First-principles data

[transition-state theory on optB88-vdW//r2SCAN+rVV10] bare Cu(111) surface, bis(cyclopentadienyl)cobalt adsorbed on a full inhibitor layer of aniline (bound by aniline → C6H6N* + ½ H2; 5.4 per nm²), 1.48 nm² cell (remark: not checked against measurements; with estimated vibrations): Arrhenius Ea for molecular desorption at 250 °C = 0.66 eV, base-10 logarithm of the rate constant for desorption of the intact molecule in s⁻¹ at 150 °C = 8.6, base-10 logarithm of the rate constant for desorption of the intact molecule in s⁻¹ at 250 °C = 10.1, base-10 logarithm of the rate constant for desorption of the intact molecule in s⁻¹ at 350 °C = 11.1